Simulation summary

Compound; Symmetry; Case; Theory; Remark; Result
HfTaS2Se2; P3m1; substitutional P on the S site (next to 3 Hf), 1/8 substitution; r²SCAN+D3(BJ); -; density of states within about 0.4 eV of the Fermi energy 0.350 states/eV per atom
MgY4Rh5; P4/mmm; -; r2SCAN; -; density of states within about 0.4 eV of the Fermi energy 0.408 states/eV per atom
CoIn; P6/mmm; substitutional Mg on the In site (site 2 of 2), 1/18 substitution; r2SCAN; -; "density of states within about 0.4 eV of the Fermi energy 0.532 states/eV per atom; spin polarization P close to the Fermi level -45.72 %; maximum local spin moment 1.711 μB"
Pt2Au13; P-1; neutral O interstitial defect, 30-site supercell; PBEsol; -; density of states within about 0.4 eV of the Fermi energy 0.357 states/eV per atom
TaRuCu2Pt2; Imm2; -; PBEsol; -; density of states within about 0.4 eV of the Fermi energy 0.814 states/eV per atom
Ru7Rh2Ni; P3m1; substitutional Pt on the Rh site (next to 6 Rh and 6 Ru), 16.7% Pt substitution; PBEsol; -; density of states within about 0.4 eV of the Fermi energy 1.015 states/eV per atom
Hf6PtSe2; P31m; substitutional P on the Se site, 1/12 substitution; r2SCAN; -; density of states within about 0.4 eV of the Fermi energy 0.508 states/eV per atom
TiCrAl6; P4/mmm; neutral Al vacancy (next to 8 Al and 4 Ti), 32-atom cell; r2SCAN; -; "density of states within about 0.4 eV of the Fermi energy 0.439 states/eV per atom; spin polarization P close to the Fermi level -20.23 %; total spin moment m_s of the cell 10.29 μB; maximum local spin moment 2.824 μB"
blue gold (AuIn2); -; substitutional Ru on the In site, 25% Ru substitution; MGGAC; -; density of states within about 0.4 eV of the Fermi energy 0.673 states/eV per atom
TaCo2Te3; P2_1/m; -; rev-vdW-DF2; -; "density of states within about 0.4 eV of the Fermi energy 0.844 states/eV per atom; spin polarization P close to the Fermi level -19.46 %; maximum local spin moment 1.112 μB"
TiNb2Sb; P4_2/mmc; neutral vacancy on the Nb sublattice, 32-site supercell; PBEsol; -; density of states within about 0.4 eV of the Fermi energy 1.038 states/eV per atom
SrPdAg4; P-6m2; neutral O interstitial, 36-atom cell; PBEsol; doubtful; density of states within about 0.4 eV of the Fermi energy 0.257 states/eV per atom